| Formula | Symmetry | System | Method | Remark | Result |
|---|---|---|---|---|---|
| hexagonal Cr$_4$AlSnC$_2$ (chromium aluminum tin carbide) | P$\bar{6}$m2, no. 187 | (0001) plane strained biaxially by +1.2% | PET-OMat-S (machine-learned potential) | - | energy relative to the unstrained cell 2.652 meV/atom; mean in-plane stress, positive in tension 2.923 GPa |
| tetragonal intermetallic Pt$_2$Ru$_3$ | I4/mmm, no. 139 | (001) plane strained biaxially by +0.8% | SevenNet-l3i5 (machine-learned potential) | - | energy relative to the unstrained cell 1.544 meV/atom; mean in-plane stress, positive in tension 2.064 GPa |
| Ta | Im-3m | +4.5% biaxial strain in the (110) plane, other dimensions held | spline MEAM (force field) | - | energy relative to the unstrained cell 95.50 meV/atom; mean in-plane stress, positive in tension 15.96 GPa |
| orthorhombic HfV$_3$Si$_8$ (hafnium vanadium silicide) | Amm2, no. 38 | uniaxial ε_[001] = +1.5%, ε$_⊥$ = 0 | PET-OMat-S (machine-learned potential) | - | energy relative to the unstrained cell 1.918 meV/atom; uniaxial stress, positive in tension 2.897 GPa |
| trigonal ordered Mg$_{0.25}$Cd$_{0.25}$Zn$_{0.5}$S | P3m1, no. 156 | (0001) plane strained biaxially by -0.5% | PBEsol | - | energy relative to the unstrained cell 0.479 meV/atom; mean in-plane stress, positive in tension -0.578 GPa |
| trigonal In$_3$GaAl$_2$N$_6$ (indium gallium aluminum nitride) | P3m1, no. 156 | +1.5% [1$\bar{1}$00] uniaxial strain | PET-MAD-S 1.6+D3(BJ) (machine-learned potential) | - | energy relative to the unstrained cell 1.861 meV/atom; uniaxial stress, positive in tension 3.152 GPa |
| Sr3Ni2O5 | Immm | +2.4% biaxial strain in the (100) plane | rigid-ion Morse (force field) | doubtful: it relaxed to a cell whose proportions differ from the given one's by over 8% | energy relative to the unstrained cell 14.15 meV/atom; mean in-plane stress, positive in tension 6.142 GPa |
| orthorhombic intermetallic Cu$_2$NiSn | Amm2, no. 38 | +1.2% [010] uniaxial strain | SevenNet-0 (machine-learned potential) | - | energy relative to the unstrained cell 0.438 meV/atom; uniaxial stress, positive in tension 0.839 GPa |
| rhombohedral ordered GeSb$_2$Se$_{1.5}$Te$_{2.5}$ | R3m, no. 160 | (0001) plane strained biaxially by +1.5% | rev-vdW-DF2 | - | energy relative to the unstrained cell 2.938 meV/atom; mean in-plane stress, positive in tension 1.079 GPa |
| orthorhombic intermetallic Fe$_2$Co$_3$Ni$_3$ | Pmc2$_1$, no. 26 | +1.8% shear deformation between [001] and [010] | EAM (force field) | - | energy relative to the unstrained cell 0.244 meV/atom; shear stress 0.454 GPa |
| rhombohedral ScIn$_2$GaO$_6$ (scandium indium gallium oxide) | R3, no. 146 | (0001) plane strained biaxially by -3.6% | r²SCAN+D3(BJ) | - | energy relative to the unstrained cell 36.40 meV/atom; mean in-plane stress, positive in tension -14.38 GPa |
| tetragonal intermetallic Fe$_2$Co$_2$Pd | I4mm, no. 107 | ε$_{biax}$ = +2.25% in the (100) plane, all other strains zero | PET-OMat-S (machine-learned potential) | - | energy relative to the unstrained cell 13.93 meV/atom; mean in-plane stress, positive in tension 7.648 GPa |
| orthorhombic VCuO$_4$ (vanadium copper oxide) | Imma, no. 74 | +3% [001] uniaxial strain | PBE | - | energy relative to the unstrained cell 0.165 meV/atom; uniaxial stress, positive in tension 0.556 GPa |
| orthorhombic HfWO$_5$ (hafnium tungsten oxide) | Pmm2, no. 25 | (001) plane strained biaxially by +1% | PBEsol | - | energy relative to the unstrained cell 3.701 meV/atom; mean in-plane stress, positive in tension 4.498 GPa |
| hexagonal Ti$_6$GaBSb | P$\bar{6}$, no. 174 | uniaxial ε_[0001] = +1%, ε$_⊥$ = 0 | MACE-MPA-0 (machine-learned potential) | - | energy relative to the unstrained cell 0.885 meV/atom; uniaxial stress, positive in tension 1.744 GPa |
| monoclinic ordered Sn$_{0.5}$Ge$_{0.3}$Si$_{0.2}$ | Cm, no. 8 | (001) plane strained biaxially by -0.5% | PET-OMat-S (machine-learned potential) | - | energy relative to the unstrained cell 0.409 meV/atom; mean in-plane stress, positive in tension -0.459 GPa |
| rhombohedral Ge$_2$ZrSnO$_6$ | R3m, no. 160 | (10$\bar{1}$0) plane strained biaxially by +1% | MACE-MPA-0 (machine-learned potential) | - | energy relative to the unstrained cell 1.249 meV/atom; mean in-plane stress, positive in tension 1.346 GPa |
| hexagonal intermetallic IrCu | P$\bar{6}$m2, no. 187 | -0.75% [1$\bar{1}$00] uniaxial strain | PET-MAD-S 1.6 (machine-learned potential) | - | energy relative to the unstrained cell 0.745 meV/atom; uniaxial stress, positive in tension -2.463 GPa |
| wurtzite gallium arsenide | - | ε$_{biax}$ = +2.4% in the (0001) plane, all other strains zero | r2SCAN | - | energy relative to the unstrained cell 14.31 meV/atom; mean in-plane stress, positive in tension 3.967 GPa |
| rhombohedral ordered In$_{1.5}$Ga$_{0.5}$O$_3$ | R3, no. 146 | ε$_{biax}$ = -2.4% in the (0001) plane, all other strains zero | MACE-MPA-0 (machine-learned potential) | - | energy relative to the unstrained cell 19.29 meV/atom; mean in-plane stress, positive in tension -11.08 GPa |
| rutile nickel fluoride | P4$_2$/mnm, no. 136 | (001) plane strained biaxially by -1.6% | PET-OMat-S (machine-learned potential) | - | energy relative to the unstrained cell 3.245 meV/atom; mean in-plane stress, positive in tension -2.858 GPa |
| rhombohedral ordered In$_{0.25}$Ga$_{0.5}$Al$_{0.25}$As | R3m, no. 160 | uniaxial ε_[0001] = -3%, ε$_⊥$ = 0 | PET-MAD-S 1.6 (machine-learned potential) | - | energy relative to the unstrained cell 9.141 meV/atom; uniaxial stress, positive in tension -4.110 GPa |
| monoclinic Ti$_3$N$_2$O$_3$ | Cm, no. 8 | (010) plane strained biaxially by -1% | PBE | - | energy relative to the unstrained cell 2.252 meV/atom; mean in-plane stress, positive in tension -2.925 GPa |
| orthorhombic ordered Sn$_{0.2}$Si$_{0.3}$Ge$_{0.5}$ | Imm2, no. 44 | (001) plane strained biaxially by -1% | PBE | - | energy relative to the unstrained cell 1.891 meV/atom; mean in-plane stress, positive in tension -1.159 GPa |